{"compound": "MnSbO2I", "space_group": "P2_1/m", "method": "HSE06 hybrid DFT", "remark": "not the ground state", "magnetic moment [μB per atom]": 1.00}
{"compound": "WCrSi2C4", "space_group": "P3m1", "system": "in the WMoSi2C4 lattice", "method": "HSE06 hybrid DFT", "magnetic moment [μB per atom]": 0.31}
{"compound": "MgLa2FeSe6", "space_group": "R-3", "method": "HSE06 hybrid DFT", "magnetic moment [μB per atom]": 0.07}
{"compound": "Ti2CuPdAl2", "space_group": "C2/m", "method": "DFT (PBEsol)", "magnetic moment [μB per atom]": 0.32}
{"compound": "CrAlS3", "space_group": "Cmc2_1", "system": "in the CrAlSe3 lattice", "method": "DFT-LDA", "magnetic moment [μB per atom]": 0.60}
{"compound": "full-Heusler CrCo2Al", "system": "ε_biax = +2% in the (001) plane", "method": "DFT (PBEsol)", "magnetic moment [μB per atom]": 0.75, "experiment": "unstrained CrCo2Al (Fm-3m): saturation moment per atom = 0.325 μB (low temperature compared to Tc, SQUID magnetometry)"}
{"compound": "VGeO4", "space_group": "I-4", "system": "-1% strain applied along the [001] axis", "method": "DFT (PBEsol)", "magnetic moment [μB per atom]": 0.17}
{"compound": "Eu4Sb2O", "space_group": "I4/mmm", "method": "r2SCAN meta-GGA", "magnetic moment [μB per atom]": 4.00}